Calculated properties

* 1T-niobium disulfide (space group P-3m1): rev-vdW-DF2 DOS within ~0.4 eV of E$_{F}$ 0.533 states/eV per atom
* BeZnTe2 (space group Pmc21): r²SCAN cell volume per atom 25 Å3/atom
* Cu2InSn (space group Pmmn): SevenNet-0 (machine-learned potential) (remark: without LO-TO splitting) highest-frequency Γ mode without LO–TO splitting 218 1/cm
* MgRh2Al (space group P4/mmm), (110) surface, 6.4 Å film: WC (remark: doubtful) DOS within ~0.2 eV of E$_{F}$ 0.594 states/eV per atom
* zinc-blende SnC (space group F-43m): DFT-LDA (remark: doubtful: the pseudopotential, basis or grid may have caused an error) theoretical maximum bandgap in the neighbourhood of the Fermi energy 1.376 eV, theoretical HOMO-LUMO energy gap ΔE$_{HL}$ 1.376 eV
* (010)-oriented K2 O5 S2 surface (space group P2$_{1}$/m), 12.3-Å-thick slab: DFT-LDA (remark: doubtful: it includes the strain energy of another functional's geometry) surface energy γ 0.3 J m⁻²
* Al1 Ru6 Ti5 (space group Immm), neutral V$_{Ru}$ defect (next to 1 Al and 7 Ti), 24-atom cell, chemical potentials of the pure elements: HSE (remark: doubtful: it includes the strain energy of another functional's geometry) defect formation energy 4.0 eV
* Al4 Ir5 Mo1 (space group P4/mmm), neutral Al$_{Mo}$ defect, 40-atom cell, chemical potentials of the pure elements: OFR2 (remark: doubtful: it includes the strain energy of another functional's geometry) defect formation energy -0.1 eV
* (110)-oriented Br2 Cl1 In2 K1 surface (space group I4/mmm), 6.4-Å-thick slab: GGA-PBEsol ionization potential (IP) 4.8 eV
* (100)-oriented Hf1 Si1 Ti1 surface (space group P4/nmm), 11.2-Å-thick slab: HSEsol+SOC WF 4.0 eV
* hexagonal InGaO$_{3}$, Mo$_{Ga}$ defect, 1-in-6 replacement: HSE (remark: doubtful: the moment doesn't fit the electron count, so bands are partly filled on this k-mesh) theoretical maximum bandgap in the neighbourhood of the Fermi energy 1.689 eV, theoretical HOMO-LUMO energy gap ΔE$_{HL}$ 0.000 eV, cell spin magnetic moment 2.5 Bohr magnetons, largest local magnetic moment (spin contribution) 2.041 Bohr magnetons [observed: undoped InGaO3 (β-Ga2O3 type, C2/m): band gap 3.3 eV (approximate)]
* Ga5P2AsSb2 (space group Imm2), (100) surface, 8.1 Å film: HISS electron affinity 3.8 eV
* Al1 Na1 P2 Se6 (space group C2), two-dimensional crystal, layer count 1: r²SCAN+D3(BJ) ionization potential (IP) 6.4 eV
* enargite-type copper thiophosphate: DFT-LDA theoretical maximum bandgap in the neighbourhood of the Fermi energy 0.942 eV, theoretical HOMO-LUMO energy gap ΔE$_{HL}$ 0.942 eV
* C4 Mg1 N8 Zn3 (space group R-3m): PET-OMat-S (machine-learned potential) elastic stiffness coefficient c$_{44}$ 10.82 GPa, highest Γ-point phonon frequency of the simulation cell 2076 1/cm, ΔH$_{mix}$ relative to MgCN$_{2}$ (R-3m) and ZnCN$_{2}$ (R-3m) 0.219 meV atom⁻¹, polycrystalline Poisson's ratio ν (Hill average) 0.359
* Mg2RhBiO6 (space group R3), neutral Bi vacancy, 40-atom cell: r²SCAN avg. 1NN radial relaxation around the defect (+ outward, − inward) 0.116 Å, displacement d$_{max}$ of the most displaced host atom 0.297 Å
* 1T-tantalum disulfide, O$_{S}$ defect, with 25% oxygen: DFT-LDA DOS within ~0.4 eV of E$_{F}$ 0.536 states/eV per atom
* (11-20)-oriented Ni4 Sn2 Y1 Zn1 surface (space group R-3m), 6.3-Å-thick slab: DFT-LDA WF 4.3 eV
* Al7 Ga1 P8 (space group P-42m), neutral V$_{Al}$ defect (site 2 of 4), 64-atom supercell: PBEsol+SOC cell spin magnetic moment 2.996 Bohr magnetons, largest local magnetic moment (spin contribution) 0.252 Bohr magnetons, maximum absolute site-resolved orbital moment m$_{orb}$ 0.001 Bohr magnetons
* Lu2S2Te (space group Immm): PET-OMat-S (machine-learned potential) bulk modulus K 49 GPa
* Ta4NbC4 (space group I4/m), (001) surface, 8.9 Å film: r²SCAN WF 3.7 eV
* Hf5 N2 Zr3 (space group C2/c), neutral O$_{i}$ defect, 40-atom cell, chemical potentials of the pure elements: HSE (remark: doubtful: it includes the strain energy of another functional's geometry) defect formation energy -5.4 eV
* AlB2-type manganese diboride (space group P6/mmm), Mg$_{Mn}$ defect, 1-in-8 replacement: DFT-LDA DOS within ~0.4 eV of E$_{F}$ 0.264 states/eV per atom, spin polarisation in the vicinity of the Fermi level 8.03 %, cell spin magnetic moment 3.89 Bohr magnetons, largest local magnetic moment (spin contribution) 2.926 Bohr magnetons
* rock salt hafnium carbide, F$_{C}$ defect, 1-in-16 replacement: GAM DOS within ~0.4 eV of E$_{F}$ 0.203 states/eV per atom
* Au5 Ta1 (space group P-62m): PET-OMAD-S (machine-learned potential) cell volume per atom 17 Å3/atom
* wurtzite-stannite CZTS, Cd$_{Zn}$ defect, 1-in-4 replacement: HSE (remark: doubtful) theoretical maximum bandgap in the neighbourhood of the Fermi energy 1.206 eV
* Cd4 Hg2 S1 Se5 (space group R3), As$_{Hg}$ defect (site 1 of 2), 1-in-4 replacement: HSE (remark: doubtful: it includes the strain energy of another functional's geometry) substitutional energy 2.6 eV
* (010)-oriented C2 N2 Ti5 V3 surface (space group Cm), 6.8-Å-thick slab: r²SCAN+rVV10 magnetic moment 0.4 Bohr magnetons per atom
* Ni3 Ti5 (space group Im-3m): r²SCAN G$_{VRH}$ 21.00 GPa, Young's modulus (Voigt–Reuss–Hill average) 60.19 GPa, elastic stiffness coefficient c$_{11}$ 196.7 GPa, elastic stiffness coefficient c$_{12}$ 127.0 GPa, elastic stiffness coefficient c$_{44}$ 14.76 GPa, polycrystalline Poisson's ratio ν (Hill average) 0.433
* alpha-NbPd$_{3}$, Y$_{Nb}$ defect, 1-in-9 replacement: PET-MAD-S 1.6 (machine-learned potential) substitutional energy -1.7 eV
* niobium tetrafluoride (space group I4/mmm): PBEsol+DMFT largest long-lived d-shell local moment in the paramagnetic state 0.944 Bohr magnetons, max. d-shell μ$_{inst}$ 1.354 Bohr magnetons
* Ga4 Zr5 (space group P6$_{3}$/mcm), Pb$_{Ga}$ defect (8-fold site), 1-in-16 replacement: r²SCAN+SOC DOS within ~0.4 eV of E$_{F}$ 0.870 states/eV per atom